Simulation summary

According to harmonic transition-state theory on rev-vdW-DF2, the reaction Sc(Me-amd)(Cp)* → Sc(Cp)* + Me-amd* on Al/Sc-terminated Al3Sc(111) (Me-amd: N,N'-dimethylacetamidinate) (remark: this method missed its lab check on barriers; no saddle, and the path may rise further) has a base-10 logarithm of the forward reaction rate constant in s⁻¹ at 200 °C of 5.1, a base-10 logarithm of the forward reaction rate constant in s⁻¹ at 300 °C of 6.3, a base-10 logarithm of the forward reaction rate constant in s⁻¹ at 400 °C of 7.1 and a log10 k_b (s⁻¹ per site, unit coverages) at 300 °C of 12.0.
According to harmonic transition-state theory on rev-vdW-DF2, the reaction SiI* → I* + Si* on Si-terminated ZrSi2(021) (axes c < a < b) (remark: this method missed its lab check on barriers) has a base-10 logarithm of the forward reaction rate constant in s⁻¹ at 200 °C of 8.6, a base-10 logarithm of the forward reaction rate constant in s⁻¹ at 300 °C of 9.3, a base-10 logarithm of the forward reaction rate constant in s⁻¹ at 400 °C of 9.7 and a log10 k_b (s⁻¹ per site, unit coverages) at 300 °C of 4.4.
At the harmonic transition-state theory on RPBE//rev-vdW-DF2 level, the reaction SiH₂(a) → SiH(a) + H(a) on RhSi(011) in the MnP structure with Si termination (axes b < a < c) (remark: the saddle has no imaginary mode on a rigid slab) shows a base-10 logarithm of the forward reaction rate constant in s⁻¹ at 200 °C of 9.2, a base-10 logarithm of the forward reaction rate constant in s⁻¹ at 300 °C of 9.8, a base-10 logarithm of the forward reaction rate constant in s⁻¹ at 400 °C of 10.2 and a log10 k_b (s⁻¹ per site, unit coverages) at 300 °C of 8.7.
According to harmonic transition-state theory on rev-vdW-DF2, the reaction SiI3N(CH3)2* → SiI2N(CH3)2* + I* on Si-terminated TaSi2(10-12) (remark: this method missed its lab check on barriers) has a base-10 logarithm of the forward reaction rate constant in s⁻¹ at 200 °C of 11.1, a base-10 logarithm of the forward reaction rate constant in s⁻¹ at 300 °C of 11.3, a base-10 logarithm of the forward reaction rate constant in s⁻¹ at 400 °C of 11.4 and a log10 of the reactive sticking coefficient at 300 °C of -0.2.
At the harmonic transition-state theory on optB88-vdW//rev-vdW-DF2 level, dissociation of adsorbed cyclo[CCHCHCHCHCH] into cyclo[CCCHCHCHCH]* and H* on Mo(321) (remark: the same calculation in rev-vdW-DF2 missed its lab check on barriers) shows a base-10 logarithm of the forward reaction rate constant in s⁻¹ at 200 °C of 8.7, a base-10 logarithm of the forward reaction rate constant in s⁻¹ at 300 °C of 9.5, a base-10 logarithm of the forward reaction rate constant in s⁻¹ at 400 °C of 10.1 and a log10 k_b (s⁻¹ per site, unit coverages) at 300 °C of 3.1.
According to harmonic transition-state theory on RPBE//rev-vdW-DF2, the reaction Rh(cyclo[CCHCHCHCH])(CO)2* → Rh(CO)2* + cyclo[CCHCHCHCH]* on Rh(111) (remark: a ligand is bound by another atom than usual; the saddle has no imaginary mode on a rigid slab) has a base-10 logarithm of the forward reaction rate constant in s⁻¹ at 200 °C of 5.3, a base-10 logarithm of the forward reaction rate constant in s⁻¹ at 300 °C of 6.5 and a base-10 logarithm of the forward reaction rate constant in s⁻¹ at 400 °C of 7.5.
At the harmonic transition-state theory on optB88-vdW//rev-vdW-DF2 level, TiF* → Ti* + F* on Al-terminated Al₃Ti(110) (remark: the same calculation in rev-vdW-DF2 missed its lab check on barriers) shows a base-10 logarithm of the forward reaction rate constant in s⁻¹ at 200 °C of 1.6, a base-10 logarithm of the forward reaction rate constant in s⁻¹ at 300 °C of 3.5, a base-10 logarithm of the forward reaction rate constant in s⁻¹ at 400 °C of 4.8 and a log10 k_b (s⁻¹ per site, unit coverages) at 300 °C of 11.2.
At the harmonic transition-state theory on optB88-vdW//rev-vdW-DF2 level, the reaction Ru(tmm)* → Ru* + tmm* on Ru(10-15) (tmm: trimethylenemethane) (remark: the same calculation in rev-vdW-DF2 missed its lab check on barriers; the saddle is mainly another motion than the bond's breaking) shows a base-10 logarithm of the forward reaction rate constant in s⁻¹ at 200 °C of 8.4, a base-10 logarithm of the forward reaction rate constant in s⁻¹ at 300 °C of 9.1, a base-10 logarithm of the forward reaction rate constant in s⁻¹ at 400 °C of 9.6 and a log10 k_b (s⁻¹ per site, unit coverages) at 300 °C of 9.2.
At the harmonic transition-state theory on rev-vdW-DF2 level, the reaction Ni(EtCp)* + H* → Ni* + EtCpH* on Ni/Si-terminated NiSi(111) (EtCpH: 1-ethylcyclopentadiene) (remark: this method missed its lab check on barriers; the saddle is only one stage's, and another may be higher; DFT didn't follow the whole path) shows a log10 of the forward rate constant in s⁻¹ at 200 °C, per site at unit coverages of -8.3, a log10 of the forward rate constant in s⁻¹ at 300 °C, per site at unit coverages of -4.5, a log10 of the forward rate constant in s⁻¹ at 400 °C, per site at unit coverages of -1.7 and a log10 k_b (s⁻¹ per site, unit coverages) at 300 °C of -0.7.
According to harmonic transition-state theory on RPBE//rev-vdW-DF2, the surface reaction Al(CH₃)₂(ads) + WOF₄(ads) → Al(CH₃)₂F(ads) + WOF₃(ads) on W(110) (remark: only an estimate, as no saddle converged) has a log10 of the forward rate constant in s⁻¹ at 200 °C, per site at unit coverages of 10.1, a log10 of the forward rate constant in s⁻¹ at 300 °C, per site at unit coverages of 10.6 and a log10 of the forward rate constant in s⁻¹ at 400 °C, per site at unit coverages of 10.9.
At the harmonic transition-state theory on r²SCAN+rVV10//rev-vdW-DF2 level, the reaction CH2C(CH)OH* → CHC(CH)OH* + H* on Ni(111) (remark: the same calculation in rev-vdW-DF2 missed its lab check on barriers) shows a base-10 logarithm of the forward reaction rate constant in s⁻¹ at 200 °C of 8.6, a base-10 logarithm of the forward reaction rate constant in s⁻¹ at 300 °C of 9.4, a base-10 logarithm of the forward reaction rate constant in s⁻¹ at 400 °C of 10.0 and a log10 k_b (s⁻¹ per site, unit coverages) at 300 °C of 7.9.
According to harmonic transition-state theory on r²SCAN+rVV10//rev-vdW-DF2, AlCl₃I(a) → AlCl₃(a) + I(a) on the Al-terminated (001) face of θ-CuAl₂ (remark: the same calculation in rev-vdW-DF2 missed its lab check on barriers) has a base-10 logarithm of the forward reaction rate constant in s⁻¹ at 200 °C of 12.3, a base-10 logarithm of the forward reaction rate constant in s⁻¹ at 300 °C of 12.2, a base-10 logarithm of the forward reaction rate constant in s⁻¹ at 400 °C of 12.2 and a log10 k_b (s⁻¹ per site, unit coverages) at 300 °C of 10.0.
According to harmonic transition-state theory on rev-vdW-DF2, the reaction Mo(NH3)Cl2* → Mo(NH2)Cl2* + H* on Mo/N-terminated β-Mo2N(001) (remark: this method missed its lab check on barriers; a much lower path may exist) has a base-10 logarithm of the forward reaction rate constant in s⁻¹ at 200 °C of 0.7, a base-10 logarithm of the forward reaction rate constant in s⁻¹ at 300 °C of 2.7, a base-10 logarithm of the forward reaction rate constant in s⁻¹ at 400 °C of 4.2 and a log10 k_b (s⁻¹ per site, unit coverages) at 300 °C of -1.8.
At the harmonic transition-state theory on r²SCAN+rVV10//rev-vdW-DF2 level, the I-transfer step from adsorbed CoI₂ to the Co(0001) surface, CoI₂* → CoI* + I* (remark: the same calculation in rev-vdW-DF2 missed its lab check on barriers; no saddle was found on the path) shows a base-10 logarithm of the forward reaction rate constant in s⁻¹ at 200 °C of 9.9, a base-10 logarithm of the forward reaction rate constant in s⁻¹ at 300 °C of 10.6, a base-10 logarithm of the forward reaction rate constant in s⁻¹ at 400 °C of 11.1 and a log10 k_b (s⁻¹ per site, unit coverages) at 300 °C of 10.7.
At the harmonic transition-state theory on RPBE//rev-vdW-DF2 level, the reaction Rh(Cp)* → Rh(cyclo[CCHCHCHCH])* + H* on Al/Rh-terminated RhAl(110) shows a base-10 logarithm of the forward reaction rate constant in s⁻¹ at 200 °C of -3.5, a base-10 logarithm of the forward reaction rate constant in s⁻¹ at 300 °C of -0.7, a base-10 logarithm of the forward reaction rate constant in s⁻¹ at 400 °C of 1.2 and a log10 k_b (s⁻¹ per site, unit coverages) at 300 °C of 7.6.
According to harmonic transition-state theory on rev-vdW-DF2, the reaction AlH(CH3CH(CH3)O)* → AlH* + CH3CH(CH3)O* on Al-terminated γ-TiAl(110) (remark: this method missed its lab check on barriers) has a base-10 logarithm of the forward reaction rate constant in s⁻¹ at 200 °C of 7.0, a base-10 logarithm of the forward reaction rate constant in s⁻¹ at 300 °C of 7.9, a base-10 logarithm of the forward reaction rate constant in s⁻¹ at 400 °C of 8.6 and a log10 k_b (s⁻¹ per site, unit coverages) at 300 °C of 9.4.
According to harmonic transition-state theory on optB88-vdW//rev-vdW-DF2, Ti(NH)Cl₂* dissociation into TiCl₂* and NH* on the N/Ti-terminated TiN(100) surface (remark: the same calculation in rev-vdW-DF2 missed its lab check on barriers; the barrier may be too low, as DFT didn't follow the whole path) has a base-10 logarithm of the forward reaction rate constant in s⁻¹ at 200 °C of -14.7, a base-10 logarithm of the forward reaction rate constant in s⁻¹ at 300 °C of -9.9, a base-10 logarithm of the forward reaction rate constant in s⁻¹ at 400 °C of -6.6 and a log10 k_b (s⁻¹ per site, unit coverages) at 300 °C of 5.9.
At the harmonic transition-state theory on r²SCAN+rVV10//rev-vdW-DF2 level, WO₂I₂* → WOI₂* + O* on the Si-terminated tetragonal WSi₂(112) surface (remark: the same calculation in rev-vdW-DF2 missed its lab check on barriers; the surface itself rearranges; an earlier saddle may be higher; no saddle was found on the path) shows a base-10 logarithm of the forward reaction rate constant in s⁻¹ at 200 °C of 9.1, a base-10 logarithm of the forward reaction rate constant in s⁻¹ at 300 °C of 9.9, a base-10 logarithm of the forward reaction rate constant in s⁻¹ at 400 °C of 10.4, a log10 k_b (s⁻¹ per site, unit coverages) at 300 °C of 6.1 and a log10 of the reactive sticking coefficient at 300 °C of 0.0.
According to harmonic transition-state theory on RPBE//rev-vdW-DF2, the reaction RuCl(CO)* → RuCl* + CO* on Al-terminated RuAl(100) precovered with 5.6 I per nm² (1.07 nm² cell) (remark: the barrier may be too high, as the path starts above the reactants' lowest state; the saddle has no imaginary mode on a rigid slab; the surface itself rearranges) has a base-10 logarithm of the forward reaction rate constant in s⁻¹ at 200 °C of -5.3, a base-10 logarithm of the forward reaction rate constant in s⁻¹ at 300 °C of -2.1 and a base-10 logarithm of the forward reaction rate constant in s⁻¹ at 400 °C of 0.2.
At the harmonic transition-state theory on r²SCAN+rVV10//rev-vdW-DF2 level, CH₃CH₂CH₂(ads) → CH₃CHCH₂(ads) + H(ads) on Si-terminated CoSi₂(111) (remark: the same calculation in rev-vdW-DF2 missed its lab check on barriers) shows a base-10 logarithm of the forward reaction rate constant in s⁻¹ at 200 °C of 2.2, a base-10 logarithm of the forward reaction rate constant in s⁻¹ at 300 °C of 4.0, a base-10 logarithm of the forward reaction rate constant in s⁻¹ at 400 °C of 5.3 and a log10 k_b (s⁻¹ per site, unit coverages) at 300 °C of 6.6.
At the harmonic transition-state theory on RPBE//rev-vdW-DF2 level, CHC* → CH* + C* on Al/Ir-terminated IrAl(110) shows a base-10 logarithm of the forward reaction rate constant in s⁻¹ at 200 °C of -11.1, a base-10 logarithm of the forward reaction rate constant in s⁻¹ at 300 °C of -6.9, a base-10 logarithm of the forward reaction rate constant in s⁻¹ at 400 °C of -3.9 and a log10 k_b (s⁻¹ per site, unit coverages) at 300 °C of 1.9.
According to harmonic transition-state theory on r²SCAN+rVV10//rev-vdW-DF2, CHCHCHCH(a) → CHCHCHC(a) + H(a) on the Si-terminated (111) face of TiSi₂, Strukturbericht C54 (remark: the same calculation in rev-vdW-DF2 missed its lab check on barriers) has a base-10 logarithm of the forward reaction rate constant in s⁻¹ at 200 °C of 3.1, a base-10 logarithm of the forward reaction rate constant in s⁻¹ at 300 °C of 4.9 and a base-10 logarithm of the forward reaction rate constant in s⁻¹ at 400 °C of 6.2.
At the harmonic transition-state theory on RPBE//rev-vdW-DF2 level, C2* → 2 C* on the Ir(111) surface shows a base-10 logarithm of the forward reaction rate constant in s⁻¹ at 200 °C of 2.7, a base-10 logarithm of the forward reaction rate constant in s⁻¹ at 300 °C of 4.4, a base-10 logarithm of the forward reaction rate constant in s⁻¹ at 400 °C of 5.7 and a log10 k_b (s⁻¹ per site, unit coverages) at 300 °C of -2.9.
According to harmonic transition-state theory on rev-vdW-DF2, the reaction Mo(OH)* → MoO* + H* on Si-terminated hexagonal MoSi2(10-11) (remark: this method missed its lab check on barriers) has a base-10 logarithm of the forward reaction rate constant in s⁻¹ at 200 °C of 4.1, a base-10 logarithm of the forward reaction rate constant in s⁻¹ at 300 °C of 5.5, a base-10 logarithm of the forward reaction rate constant in s⁻¹ at 400 °C of 6.5 and a log10 k_b (s⁻¹ per site, unit coverages) at 300 °C of 2.4.